At the r2SCAN meta-GGA level, Ga4BAs5 (I-4m2) (on the lattice of Ga4BP5) shows a theoretical bandgap of 0.56 eV.

According to GW (G₀W₀@r2SCAN), Cs2PtSTe (Imm2) has a theoretical bandgap of 2.31 eV.